DFT results

| formula | symmetry | method | result |
|---|---|---|---|
| Sr₃Cu₂In₇ intermetallic | R3̄m | DFT-r2SCAN | ρλ along the worst axis 21.1 ×10⁻¹⁶ Ω m² |
| titanium ruthenium arsenide (TiRuAs) | Ima2 | DFT-r2SCAN | ρλ along the worst axis 66.3 ×10⁻¹⁶ Ω m²; degree of transport spin polarisation -12 % |
| tantalum carbide (Ta₃C₂) | P3̄m1 | DFT-r2SCAN | ρλ along the worst axis 74.6 ×10⁻¹⁶ Ω m² |
| samarium iron boride (SmFeB₄) | Pbam | DFT-r2SCAN | ρλ along the worst axis 45.2 ×10⁻¹⁶ Ω m²; degree of transport spin polarisation 59 % |
| LaNi2SnN | Cmcm | DFT-r2SCAN | ρλ along the worst axis 37.1 ×10⁻¹⁶ Ω m² |
| yttrium nickel aluminum germanide (Y₄Ni₂AlGe₄) | C2/m | DFT-r2SCAN | ρλ along the worst axis 38.1 ×10⁻¹⁶ Ω m² |
| Sr₆Pd₂In intermetallic | Immm | DFT-r2SCAN | ρλ along the worst axis 49.6 ×10⁻¹⁶ Ω m²; degree of transport spin polarisation -3 % |
| Hf3AuCN | P-3m1 | DFT-r2SCAN | ρλ along the worst axis 46.8 ×10⁻¹⁶ Ω m² |
| molybdenum chromium phosphide (MoCrP₂) | Imm2 | DFT-r2SCAN | ρλ along the worst axis 155 ×10⁻¹⁶ Ω m² |
| BaPtCuGa₅ intermetallic | Imm2 | DFT-r2SCAN | ρλ along the worst axis 20.6 ×10⁻¹⁶ Ω m² |
| rhodium platinum germanide (RhPtGe₄) | C2/c | DFT-r2SCAN | ρλ along the worst axis 24.2 ×10⁻¹⁶ Ω m² |
| CaAgZn3 | I4mm | DFT-r2SCAN | ρλ along the worst axis 12.9 ×10⁻¹⁶ Ω m² |
| Y₈Bi₃Te₄Se | R3̄m | r2SCAN+rVV10 | ρλ along the worst axis 28.9 ×10⁻¹⁶ Ω m² |
| vanadium chromium silicide (VCrSi₄) | C2/m | DFT-r2SCAN | ρλ along the worst axis 28.5 ×10⁻¹⁶ Ω m² |
| Hf2IrPd | C2/m | DFT-r2SCAN | ρλ along the worst axis 19.2 ×10⁻¹⁶ Ω m² |
| Fe4Co | I4/mmm | DFT-r2SCAN | ρλ along the worst axis 12.6 ×10⁻¹⁶ Ω m²; degree of transport spin polarisation 58 % |
| TiMnRh₆ intermetallic | P4/mmm | DFT-r2SCAN | ρλ along the worst axis 10.9 ×10⁻¹⁶ Ω m² |
| Sr₃AgIn₃ intermetallic | C2/m | DFT-r2SCAN | ρλ along the worst axis 70.0 ×10⁻¹⁶ Ω m² |
| RhZn₂ intermetallic | Fddd | DFT-r2SCAN | ρλ along the worst axis 17.7 ×10⁻¹⁶ Ω m² |
| MgMnSn₄ intermetallic | I4/mcm | DFT-r2SCAN | ρλ along the worst axis 18.4 ×10⁻¹⁶ Ω m² |
| RhPd₂AgIn₄ intermetallic | R3̄m | DFT-r2SCAN | ρλ along the worst axis 12.3 ×10⁻¹⁶ Ω m² |
| La2ZnIn2 | C2/m | DFT-r2SCAN | ρλ along the worst axis 42.4 ×10⁻¹⁶ Ω m²; degree of transport spin polarisation 7 % |
| Ti2S | Pnnm | DFT-r2SCAN | ρλ along the worst axis 31.8 ×10⁻¹⁶ Ω m² |
| Y₆Ge₂Te₃S | C2/m | r2SCAN+rVV10 | ρλ along the worst axis 41.4 ×10⁻¹⁶ Ω m² |